Simulation summary

| Compound | Symmetry | System | Theory | Result |
|---|---|---|---|---|
| HfZrSi2O8 | I-4m2, tetragonal | ε_biax = +1.6% in the (001) plane | PBE0@PBE | calculated smallest valence-to-conduction band gap at the same k-point 7.771 eV |
| Ir2NiSi6 | I4/mmm, tetragonal | - | PET-OMat-S (machine-learned potential) | atomic volume 14.8 A^3/atom |